DFT results

Mg$_2$Cu$_3$Si in P4$_1$32, #213 by r2SCAN => formation energy -0.2 eV atom⁻¹
BaHgCd2ZnTe5 in P212121 by r²SCAN+rVV10 => formation energy -0.7 eV atom⁻¹
Ti$_3$Re$_2$C$_4$ in R-3m, #166 by r2SCAN => formation energy -0.6 eV atom⁻¹
Bi$_5$Ir$_3$Mo$_{12}$O$_{48}$ in P1, #1 by r2SCAN => formation energy -1.8 eV atom⁻¹
Ge$_5$O(AsO$_4$)$_6$ in R-3, #148 by r²SCAN+rVV10 => formation energy -1.5 eV atom⁻¹
ScGaS$_2$ in R-3m, #166 by r2SCAN => formation energy -1.4 eV atom⁻¹
Cs2AgCrTe4 in Fddd by r²SCAN+rVV10 => formation energy -0.6 eV atom⁻¹
Mg$_4$Zn$_2$As$_2$Te$_3$ in I-4m2, #119 by r²SCAN+rVV10 => formation energy -0.7 eV atom⁻¹